{"formula": "the reaction SiF3* → SiF2* + F* on Si-terminated HfSi(210) (axes b < c < a)", "xc": "rev-vdW-DF2", "remark": "not checked against measurements", "ΔE of reaction with adsorbates at infinite separation [eV]": 0.00}
{"formula": "bare Ge(100), with buckled dimers (p(2×2))", "case": "C atom (in CH3; bonded to 3 H, and to Ge of the surface; one of 2 alike) of the adsorbed product of the step InMe2* → InMe* + Me* (earlier: InMe3 dissociates at its bond to Me), coverage 0.78 per nm²", "xc": "r2SCAN ΔSCF on r2SCAN+rVV10 geometries", "remark": "its lab check passed, but had no case like this; the product may have lower forms", "BE(C 1s) relative to E_vac of the surface prior to adsorption (single-line experimental calibration) [eV]": 288.64}
{"formula": "ML NbOCl₂ (structure type: NbOI₂)", "case": "strain of +4% along the halogen-bridged axis, metal-oxygen chain lattice constant held, relaxed from polar initial positions", "xc": "HSE06 on r2SCAN+rVV10 geometries", "remark": "not checked against measurements", "valence band maximum relative to the vacuum above (at X) [eV]": -6.626, "CBM energy at the Y point referenced to the top-surface vacuum level [eV]": -4.937}
{"formula": "ZnF₂(110) facet", "case": "ligand transfer F* + NbCl5 → Cl* + NbFCl4, which hands Cl to a top Zn atom (originally bonded to 5 F), 1.65 nm² surface cell", "xc": "rev-vdW-DF2//r2SCAN+rVV10", "remark": "not checked against measurements", "E(most strongly bound state found) − E(separated reactants) [eV]": -1.60}
{"formula": "CuInP₂S₆-type monolayer of AgScP₂Se₆", "case": "relaxed from a polar start, dipole up", "xc": "r2SCAN", "remark": "not checked against measurements; it has no polar well", "E_VBM − E_vac (top side) [eV]": -5.957, "E_CBM − E_vac (top side) [eV]": -4.010}
{"formula": "O₃ on the unhydrogenated diamond(100) (2×1) surface with symmetric C–C dimers", "case": "molecular adsorption, coverage 0.99 nm⁻²", "xc": "r2SCAN+rVV10", "remark": "a lower magnetic state wasn't used", "adsorbate net charge from Bader analysis [e]": -1.18, "vacuum-level change caused by the adsorbate [eV]": 0.31}
{"formula": "amorphous InGaZnO₄", "case": "O atom (bonded to 3 In and 1 Ga; 3.39 Å from the defect) at an O vacancy holding one H (charge -1; as H on metal; the missing O was bonded to 1 In, 1 Ga and 1 Zn; nearest metals Ga at 1.7 Å, Zn at 1.7 Å, In at 2.4 Å, Ga at 2.6 Å and In at 2.9 Å)", "xc": "r2SCAN", "remark": "not checked against measurements; a learned potential made the glass; it may ionize in a larger cell; metals trap two of the electrons, and in HSE06 such forms are almost never as stable as charge +1; without the cell's charged background, about 0.2 eV higher per unit of positive charge; with the core hole its sign may differ", "initial-state O 1s binding energy relative to the average for oxygen in the defect-free film [eV]": 0.17, "initial-state O 1s core-level binding energy shift relative to the same atom in the defect-free structure [eV]": -0.03}
{"formula": "ordered Hf₀.₅Zr₀.₅O₂", "sg": "Pc", "case": "pair made of Sc incorporated on the Hf sublattice and an O-site vacancy, O site, CN = 2 Hf + 2 Zr, ⟨d⟩ = 2.19 Å, M = 0 μB (q = -1) and 1 μB (q = -2)", "xc": "r2SCAN", "remark": "the pair isn't bound at some charges; this method missed its lab check", "E(-/2-) - E_VBM [eV]": 4.45, "E_CBM - E(-/2-) [eV]": 0.02}
{"formula": "hexagonal 2H-MoTe₂ (P63/mmc) with Te sites 1.56% occupied by Br (4.1×10²⁰ dopants/cm³)", "case": "bulk layered material, dopants in the neutral charge state, periodically repeated, pristine-host r2SCAN+rVV10 cell, 3m point symmetry at the dopant site, without SOC", "xc": "LAK on r2SCAN+rVV10 geometries", "remark": "not checked against measurements; another form is close in energy, and other methods may prefer it", "ratio of doped to pristine band group velocity at the Fermi level, with supercell folding corrected for": 0.94, "unfolded-band spectral weight at kF [%]": 86, "projection of the band onto Br atoms at the Fermi surface [%]": 1.2, "contribution of the replaced host atom to the band at the Fermi surface before doping [%]": 0.4}
{"formula": "a bilayer of GaSe-type Ga2SSe (Se-Ga-Ga-S from the bottom) on SnS2 sliding from AbC AbbA to AbC BccB stacking", "case": "sites lettered from the bottom, anions in capitals, strained to a common lattice", "xc": "LDA", "remark": "not checked against measurements", "lattice parameter a [Å]": 3.620, "change in the electrostatic potential step (top vacuum minus bottom vacuum) [mV]": 6.8, "switchable 2D polarisation (half the magnitude of the change in vertical dipole per unit area) [pC/m]": 0.030, "sliding energy barrier per cell from AbC AbbA stacking [meV per unit cell]": 17.17, "sliding energy barrier per unit area out of AbC AbbA stacking [meV Å⁻²]": 1.513, "ΔE_slide out of AbC BccB stacking [meV per unit cell]": 16.35}
{"formula": "cubic zirconium(III) nitride", "sg": "Fm-3m", "case": "Br bound to the Zr vacancy, Br with 6 N and 4 Zr neighbors, including Zr vacancy formation, chemical potentials from gaseous Br₂ for Br and the pure element for Zr", "xc": "PBEsol on rescaled r2SCAN geometries", "remark": "not checked against measurements", "solution energy without ZPE correction [eV]": 7.45, "solution energy E_sol with r²SCAN ZPE [eV]": 7.48}
{"formula": "a Si dangling bond (backed by three Si) near the interface of HfO2 on Si(001)", "case": "0.7 Å into the Si from interface 2, the lower (001) face of Si against HfO2, total charge 0, reaction: Si-H + NH3 → Si-NH2 + H2", "xc": "r2SCAN+rVV10", "remark": "one path at one site in one model; an end point may not be fully relaxed; the products have a lower arrangement; not checked against measurements", "final-state energy relative to the isolated neutral passivated site and gas-phase NH₃ [eV]": -0.86}
{"formula": "monoclinic HfO₂ (100) twin boundary, Si on Hf site", "case": "q = 0, 1 solute atom per 1.10 nm²", "xc": "DD-PBE0", "remark": "not checked against measurements", "Rice-Wang change in work of separation per solute atom, solute left in its as-cleaved position (negative if embrittling) [eV]": -0.31}
{"formula": "amorphous SiO₂ surface with 4.1 OH groups per square nanometer", "case": "reaction O-H* + MgCp2 → O-Mg(C5H5)* + CpH (first ligand exchange), 1.45 nm² supercell", "xc": "HSE06-D3(BJ)//r2SCAN+rVV10", "remark": "one patch of a glass that a learned potential made; the reference surface relaxed to a lower form", "lowest unoccupied energy level of the product slab with respect to vacuum, without any gaseous by-product [eV]": -1.49}
{"formula": "outward diffusion of sulfur at the ferromagnetic Ni(100) surface", "case": "θ = 1.8 S atoms nm⁻², segregation from the preferred site 2.15–4.3 Å deep to the preferred surface site", "xc": "rev-vdW-DF2", "remark": "not checked against measurements; a host atom moved far off its site; the saddle leads to a state with a displaced host atom", "overall activation energy (no ZPE) [eV]": 0.01}
{"formula": "Ge dangling bond back-bonded to three Ge atoms near the HfO₂/Ge(001) interface", "case": "0.6 Å into the Ge from interface 1, the upper (001) face of Ge against HfO2, total charge +1, reaction: Ge-H → bare Ge + H in a nearby bond", "xc": "HSE06", "remark": "one path at one site in one model; an end point may not be fully relaxed; may include a change elsewhere in the stack; not checked against measurements", "final-state energy relative to the neutral passivated site and a hole at the Ge valence-band maximum [eV]": 1.41}